DFT results

## Hf3Ti2S4Se6, sheet
DFT (r2SCAN) results
E_vac − E_CBM: 5.43 eV

## Cs3Au2Br (space group P4/mmm, No. 123)
PET-OMAD-S+D3(BJ) (machine-learned potential) results
cell volume per atom: 33.7 Å^3/atom

## USi2 (space group I41/amd), (100) surface, 3.8 Å film
r²SCAN+SOC results
work function Φ: 3.37 eV
experiment: USi2 (phase not stated): work function 3 eV (thermionic emission)

## La3Bi2Te (space group P-3m1), (11-20) surface, 9.2 Å film
DFT (LDA) results
remark: doubtful: it includes the strain energy of another functional's geometry
surface formation energy: 0.97 J/m2